{"formula": "Mo (110), bare", "case": "reaction MoO2Cl2 → MoO2Cl* + Cl* at a full inhibitor layer of 1,3-dimethylimidazol-2-ylidene (bound by IMe → C5H7N2* + ½ H2; 2.6 per nm²), 1.54 nm² supercell", "xc": "r2SCAN+rVV10", "remark": "an unconfirmed saddle; the inhibitors move aside, over an unknown barrier", "atoms-in-molecules (AIM) charge of the reacting Cl atom at the transition state [e]": -0.63}
{"formula": "Rh adatom on Ir(110)", "xc": "transition-state theory on RPBE with PBEsol's prefactor", "remark": "the same calculation in r2SCAN+rVV10 missed its lab check on barriers", "single-path hopping rate in the most favorable direction at 25 °C [s⁻¹]": 2.8, "single-path hopping rate in the most favorable direction at 100 °C [s⁻¹]": 610, "single-path hopping rate in the most favorable direction at 250 °C [s⁻¹]": 290000, "single-path hopping rate in the most favorable direction at 400 °C [s⁻¹]": 8.6e+06}
{"formula": "wurtzite aluminium nitride", "case": "N antisite on the Al site (NAl), charge -2, spin 1, about Cs symmetry, nucleus: N with 1 N at 1.33 Å, part of the defect and with the most spin", "xc": "PBEsol on HSE06 geometries", "isotropic part of the nitrogen-14 hyperfine tensor [MHz]": 19.7, "¹⁴N dipolar HFCC A_dip (A∥ = A_iso + 2A_dip) [MHz]": -17.0, "¹⁴N nuclear quadrupole coupling constant [MHz]": 0.87, "integrated spin magnetization in the atom's Voronoi volume [electrons]": 1.231}
{"formula": "lone ruthenium adatom on monolayer MoSe2", "case": "unreacted on the surface", "xc": "r2SCAN+rVV10", "remark": "this method missed its lab check", "adatom binding energy E_b, free-atom reference (positive = bound) [eV]": 2.46}
{"formula": "interstitial F at the Σ5 (210)[001] symmetric tilt grain boundary in CsCl-type RuAl", "case": "one solute atom per 1.19 nm²", "xc": "DFT (PBEsol)", "remark": "not checked against measurements", "solute-induced change in the work of separation per solute atom in the Rice-Wang model, lowest-energy site on either fracture surface (negative = embrittling) [eV]": -3.38}
{"formula": "transition state of the gas-phase reaction Ru(C2H5)Cp(CO)2 + HOSiH2OSiH2OH → Ru(OSiH2OSiH2OH)Cp(CO)2 + C2H6", "case": "singlet path, step 1 of 2; second reactant: a molecular model of a pair of neighbouring silanols; surface modeled: silica", "xc": "ωB97X-D3(BJ)", "imaginary-mode wavenumber (magnitude) [cm-1]": 942, "Ru···H separation in the additional bonding contact between the reactants [Å]": 1.96, "Mayer bond order (MBO) of the additional Ru–H bond linking the reactants": 0.17, "Σq_Hirshfeld (atoms of reactant 1) [e]": 0.52}
{"formula": "tetragonal tungsten silicide", "sg": "I4/mmm", "case": "Ta on the W site (TaW), Δμ_i ≤ 0 and vacancy E_f ≥ 0 as the only bounds on the rich limits, no limits from other compounds", "xc": "RPBE on r2SCAN geometries", "remark": "not checked against measurements; may not be converged with the cell's size", "solution energy of Ta under W-rich conditions, relative to bulk Ta [eV]": -0.25, "solution energy of Ta under Si-rich conditions, relative to bulk Ta [eV]": -1.16}
{"formula": "alpha-aluminium oxide", "sg": "R-3c", "case": "O self-interstitial (O_i), charge -1, spin 1/2, about C2 symmetry, nucleus: O with 4 Al at 1.82 to 1.99 Å, 2.16 Å from the atom with the most spin, mean of 2 alike", "xc": "HSE06 hybrid DFT", "remark": "this charge is never the stable one", "local p-channel spin population (PAW-sphere projection) [electrons]": 0.032}
{"formula": "wurtzite GaN", "sg": "P63mc", "case": "Pt on Ga's site, net spin 1 μB at charge +2 and 2 μB at charge +1", "xc": "HSE06 hybrid DFT", "(2+/+) thermodynamic transition level above the valence band edge [eV]": 0.42, "(2+/+) thermodynamic transition level below the conduction band edge [eV]": 2.80}
{"formula": "Si–N bond cleavage in the silicon oxynitride cluster model Si(OSiH3)2(OH)-NHSiH3 by HF in aqueous solution", "case": "explicit solvation by 3 further H2O, 1 mol dm⁻³ etchant, by an associative mechanism", "xc": "PBE0-D3(BJ)/SMD//B3LYP-D4", "remark": "this method missed its lab check; ωB97M-V's Si-N barriers are far below those from measured etch rates", "maximum Gibbs energy rise from the reactants or any minimum to a later transition state at 25 °C [kJ mol⁻¹]": 56.9, "per-bond log10 TST rate (rate in s⁻¹) for 1 M etchant at T = 25 °C": 2.8}
{"formula": "monoclinic hafnium zirconate", "sg": "Pc", "case": "interstitial Ag diffusion, an ordered alloy, path: the lowest for long-range travel along one line, charge +2", "xc": "DFT (PBEsol)", "remark": "not checked against measurements", "activation barrier for hopping [eV]": 1.59}
{"formula": "reaction Ti(CH3)(Cp)* → Ti(CH3)* + (Cp)* on Al-terminated Al3Ti(110)", "xc": "harmonic transition-state theory on optB88-vdW//rev-vdW-DF2", "remark": "the same calculation in rev-vdW-DF2 missed its lab check on barriers; the saddle has no imaginary mode on a rigid slab; a much lower path may exist; DFT didn't follow the whole path", "log10 k_f(200 °C) in s⁻¹": -3.6, "log10 k_f(300 °C) in s⁻¹": -0.4, "log10 k_f(400 °C) in s⁻¹": 1.9, "lg(k_rev/s⁻¹) at 300 °C, site-normalised, unit coverages": 9.5}
{"formula": "an extra O atom in amorphous Ta50C25N25", "case": "mean over cells", "xc": "r2SCAN on a learned potential's geometries", "remark": "a learned potential made the glass; too high, as those sites weren't relaxed in DFT", "median energy of its other sites above the most stable [eV]": 2.93}
{"formula": "one Al atom filling a single Si vacancy 0.6 Å beneath the Co/Si-terminated (100) facet of CoSi", "xc": "BEEF-vdW on rescaled rev-vdW-DF2 geometries", "remark": "the same calculation in rev-vdW-DF2 missed its lab check on pure metals; the clean slab may be magnetic", "Al_Si defect formation energy with chemical potentials from solid Al and solid Si [eV]": 0.06}
{"formula": "dried amorphous SiO2, with strained, exposed Si and 1.4 free OH per nm²", "case": "surface O atom (bonded to Si, and to Mo of the adsorbate; 0.9 Å below the adsorbate-free surface's top heavy atom) beside reacted Mo(NMe2)4 (split into C6H18MoN3 (on O) and C2H6N (on Si)), coverage 0.69 per nm²", "xc": "HSE06 ΔSCF on r2SCAN+rVV10 geometries", "remark": "its lab check passed, but had no case like this; one small patch, and a learned potential made the glass; the surface is metastable, as it has a lower form; other products may be lower", "O 1s XPS peak position on a binding-energy scale zeroed at the adsorbate-free surface's vacuum level and calibrated with one measured line [eV]": 535.10, "binding energy offset of the oxygen 1s photoemission peak from the substrate's own peak [eV]": -3.06}
{"formula": "periclase (magnesium monoxide)", "case": "S on the O site (SO), uncharged", "xc": "r2SCAN meta-GGA", "S displacement from the ideal lattice site [Å]": 0.00}